- Ga2Al5As5Sb2 (No. 160): r2SCAN+SOC volume 24.5 Å³ per atom